Computed values

[PBEsol] InGaPSb (Pmm2): formation energy referenced to the P-4m2 phases of Ga₂PSb and In₂PSb = 18.02 meV atom⁻¹